First-principles data

We ran r2SCAN+rVV10 on Pd<sub>3</sub>Hg<sub>4</sub> (P4/mmm, #123) and found that its net magnetic moment μ is 0.00 μB per atom. We ran r2SCAN on TmB18C3 (Imma) (remark: 4f moments left out) and found that its net magnetic moment μ is 0.00 μB per atom. When NiFeHTeO6 (Pc) is calculated with r2SCAN+U, the net magnetic moment μ is 0.30 μB per atom. We ran r2SCAN+U on Sr<sub>4</sub>Ni<sub>2</sub>O<sub>7</sub> (C2/m, #12) (remark: the magnetic order is undecided) and found that its net magnetic moment μ is 0.15 μB per atom. When TiIrF<sub>5</sub> (R-3, #148) is calculated with r2SCAN+U (remark: the magnetic order is undecided), the net magnetic moment μ is 0.10 μB per atom. We ran r2SCAN on Mg<sub>5</sub>O<sub>3</sub> (P-3m1, #164) and found that its net magnetic moment μ is 0.00 μB per atom. When Sc<sub>3</sub>TiMnP<sub>5</sub> (P-3m1, #164) is calculated with r2SCAN+rVV10, the net magnetic moment μ is 0.00 μB per atom. We ran r2SCAN on PbAlF<sub>7</sub> (Imma, #74) and found that its net magnetic moment μ is 0.00 μB per atom. We ran r2SCAN+rVV10 on Sn2GeO4 (Pc) and found that its net magnetic moment μ is 0.00 μB per atom. We ran HSE06 on BaYO(BO3) (Amm2) and found that its net magnetic moment μ is 0.00 μB per atom. We ran r2SCAN on MnGaB (Cmmm, #65) and found that its net magnetic moment μ is 0.00 μB per atom. We ran r2SCAN on Ga<sub>3</sub>O<sub>2</sub>N (Pmma, #51) and found that its net magnetic moment μ is 0.00 μB per atom.